ordered PbS0.875Se0.125 (P2/m) (-1.5% (001) biaxial strain) was studied in r2SCAN meta-GGA, where its lattice constant a equals 7.240 Å, its lattice constant b equals 4.180 Å, its lattice constant c equals 14.28 Å, its density equals 7.647 g/cm³, its mean distance to the nearest neighbour equals 2.974 Å and its shortest distance from S to its first shell of neighbours equals 2.963 Å.
FeCl2 (P42/mnm) (-1.6% biaxial strain in the (001) plane) was studied in PET-OMat-S (machine-learned potential) (remark: not the ground state), where its energy relative to the unstrained cell equals 1.735 meV/atom and its mean in-plane stress, positive in tension equals -0.845 GPa.
Al3CoIr4 (P3m1) was studied in PET-OMat-S (machine-learned potential), where its shear modulus (Hill average) equals 113.8 GPa, its Young's modulus (Hill average) equals 291.1 GPa, its elastic constant C11 equals 385.8 GPa, its elastic constant C12 equals 126.7 GPa, its elastic constant C13 equals 133.5 GPa and its elastic constant C33 equals 416.8 GPa.
Within DFT (PBE), ZrSiO4 (Pmma) is found to have a mean electron mass of 0.99 electron masses.
MoSnS4 (Imma) was studied in DFT (PBEsol), where its energy of formation equals -0.47 eV per atom.
Within DFT (PBEsol), NbTaMgO6 (P-421m) (-3% (100) biaxial strain) is found to have a volume of 11.1 Å³ per atom.
Within DFT (PBEsol), PbPtMg2 (P63/mmc) (at a pressure of 2 GPa) is found to have a density of states within about 0.2 eV of the Fermi level of 0.186 states/eV per atom.
ordered WS0.5Se1.5 (P-3m1) was studied in r2SCAN+D3(BJ), where its volume equals 19.9 Å³ per atom.
Within SevenNet-l3i5+D3(BJ) (machine-learned potential), CsK3Cl4 (R-3m) (-2.4% uniaxial strain along [11-20]) is found to have an energy relative to the unstrained cell of 1.036 meV/atom and a uniaxial stress, positive in tension of -0.412 GPa.
In3GaSe3S (P3m1) (at 8 GPa) was studied in GW (G₀W₀@PBE), where its calculated smallest direct gap equals 1.568 eV.
ordered In0.2Ga0.4Al0.4P (Imm2) (-1.2% (010) biaxial strain) was studied in HSE06 hybrid DFT, where its calculated smallest direct gap equals 2.096 eV.
Within HSEsol, In4BSc3N8 (P3m1) is found to have a calculated band gap of 1.32 eV.